DFT results

| Crystal | System | Method | Remark | Result |
|---|---|---|---|---|
| H penetration TS at CoSi2(110) (Co/Si-terminated) | 1.2 H/nm², most stable surface site ↔ most stable subsurface site within the top 2.15 Å | rev-vdW-DF2 | - | H z-coordinate relative to the top atoms of the clean slab (positive towards vacuum) -0.70 angstrom; H–Co NN distance 1.56 angstrom; H–Si NN distance 1.88 angstrom; Bader charge on H -0.25 e |
| interstitial H in the subsurface of Al/Ir-terminated IrAl(110) | H coverage 9.8 atoms/nm² (5 per cell), most weakly bound atom at its most stable subsurface site within 2.15 Å of the surface, the rest staying adsorbed | rev-vdW-DF2 | - | H z-coordinate relative to the top atoms of the clean slab (positive towards vacuum) -0.62 angstrom; H–Ir NN distance 1.75 angstrom; H–Al NN distance 1.91 angstrom; nearest-neighbor H–H distance between this atom and the rest of the layer 2.80 angstrom; Bader charge on H -0.40 e |
| transition state for H penetration into the Ru(0001) surface | 15.7 H/nm² (9/cell), weakest-bound adatom, surface ↔ subsurface (≤ 2.15 Å deep), most stable site of each, rest on the surface | rev-vdW-DF2 | - | H z-coordinate relative to the top atoms of the clean slab (positive towards vacuum) -0.24 angstrom; H–Ru NN distance 1.72 angstrom; nearest-neighbor H–H distance between this atom and the rest of the layer 3.04 angstrom; Bader charge on H -0.21 e |
| H adsorbed on Al-terminated Al3Ta(110) | H coverage 10.0 atoms/nm² (7 per cell), most weakly bound adatom at its most stable site, the rest staying adsorbed | rev-vdW-DF2 | - | H z-coordinate relative to the top atoms of the clean slab (positive towards vacuum) 1.25 angstrom; H–Al NN distance 1.80 angstrom; nearest-neighbor H–H distance between this atom and the rest of the layer 2.79 angstrom; Bader charge on H -0.81 e |
| Si-terminated C54-TiSi2(111) surface with one Si atom at 0.6 Å depth replaced by H | axes a < b < c, H sits at the side of the vacancy, whose formation is included | rev-vdW-DF2 | the clean surface is partly reconstructed | H z-coordinate relative to the top atoms of the clean slab (positive towards vacuum) -0.54 angstrom; off-centre displacement of the hydrogen atom 1.18 angstrom; H–Ti NN distance 1.86 angstrom; Bader charge on H -0.52 e; maximum host-atom displacement Δr_max 0.19 angstrom |
| single hydrogen atom substituted into the iridium lattice 2.2 Å beneath the (111) face | H sits at the side of the vacancy, whose formation is included | rev-vdW-DF2 | - | H z-coordinate relative to the top atoms of the clean slab (positive towards vacuum) -0.99 angstrom; off-centre displacement of the hydrogen atom 1.19 angstrom; H–Ir NN distance 1.84 angstrom; Bader charge on H -0.01 e; maximum host-atom displacement Δr_max 0.07 angstrom |